Simulation summary

Ca4Ga2Al (space group R-3m, #166); r2SCAN; formation energy: -0.33 eV/atom
ordered Hf0.25Ti0.75Pd3 (space group P4/mmm, #123); r2SCAN; formation energy: -0.70 eV/atom
monohydrocalcite (CaCO3·H2O); r2SCAN+rVV10; formation energy: -1.95 eV/atom
La3SbO7 (space group Cmcm, #63); r2SCAN; formation energy: -3.15 eV/atom
TlNpO2(CO3) (space group P63/mmc, #194); r2SCAN+U; formation energy: -2.26 eV/atom
Zr2CoIrAs2 (space group Pm); r2SCAN; formation energy: -0.95 eV/atom
Mg3HfPt2 (space group Pmc21, #26); r2SCAN; formation energy: -0.77 eV/atom
PuAgSn (space group P63/mmc, #194); r2SCAN; formation energy: -0.40 eV/atom
beta-WB; r2SCAN; formation energy: -0.36 eV/atom [experimental value: WB (I41/amd): formation enthalpy -17 kcal/mol, or -0.369 eV/atom (298 K)]
Fe4Ta2O9 (space group Cc, #9); r2SCAN+U; formation energy: -2.29 eV/atom
Cr4GaAl (space group P4/mmm); r2SCAN; formation energy: -0.11 eV/atom
(TeCl3)(AsF6) (space group P21/c); r2SCAN+rVV10; formation energy: -1.81 eV/atom
Sc6CSe3 (space group P21/c, #14); r2SCAN; formation energy: -1.21 eV/atom
ScAgAlSn (space group Pmmm, #47); r2SCAN; formation energy: -0.35 eV/atom
Cm2TeS2 (space group P-3m1, #164); r2SCAN+rVV10; formation energy: -2.05 eV/atom
Mn3(P2O7)2 (space group P1, #1); r2SCAN+U; formation energy: -2.33 eV/atom